Simulation summary

1. MgZnO2 (P3m1), (11-20) surface plane, d_slab = 6.6 Å: r2SCAN ionization potential (IP) 5.91 eV
2. GaAlPAs (P3m1), (11-20) surface plane, d_slab = 3.9 Å: r2SCAN ionization potential (IP) 5.93 eV
3. B4 MgO, indium at the magnesium position, substituted fraction x = 1/18: PBEsol unit cell dimension a 3.311 Å, cell length c 5.124 Å, average distance from the dopant site to its 4 nearest neighbors 2.139 Å, ΔV/V (per-atom volumes) 2.802 %
4. PtSSe (P-3m1), sheet, 3 layers: revPBE (remark: doubtful) ionization potential (IP) 5.36 eV